First-principles data

According to r²SCAN on HSE06 geometries, a fluorine atom occupying an oxygen lattice site next to a titanium atom occupying a hafnium lattice site in m-hafnia (charge 0, spin 1/2, on the O site with 3 Hf at a mean 2.08 Å, about C1 symmetry, nucleus: O with 1 Ti at 2.12 Å and 3 Hf at 2.12 to 2.22 Å, 2.12 Å from the atom with the most spin) (remark: in a test radical the isotropic part was over 25% off the all-electron value) has an isotropic ¹⁷O hyperfine coupling a of 0.73 MHz and an axial ¹⁷O hyperfine coupling b (A∥ = a + 2b) of -1.50 MHz.
According to r²SCAN on HSE06 geometries, a magnesium atom occupying an aluminum lattice site next to a magnesium atom occupying an aluminum lattice site in sapphire (aluminum oxide) (charge +1, spin 3/2, about C1 symmetry, nucleus: O with 4 Al at 1.87 to 2.14 Å, 2.46 Å from the atom with the most spin) (remark: the ground state is unsure; in a test radical the isotropic part was over 25% off the all-electron value) has an isotropic ¹⁷O hyperfine coupling a of -11.5 MHz and an axial ¹⁷O hyperfine coupling b (A∥ = a + 2b) of -10.8 MHz.
According to r²SCAN on HSE06 geometries, a magnesium atom occupying a zirconium lattice site next to a tantalum atom occupying a zirconium lattice site in monoclinic zirconium dioxide [P2_1/c, monoclinic] (charge 0, spin 1/2, about C1 symmetry, nucleus: O with 3 Zr at 2.06 to 2.22 Å, 2.64 Å from the atom with the most spin) (remark: this charge is never the stable one; in a test radical the isotropic part was over 25% off the all-electron value) has an isotropic ¹⁷O hyperfine coupling a of -18.3 MHz and an axial ¹⁷O hyperfine coupling b (A∥ = a + 2b) of -13.5 MHz.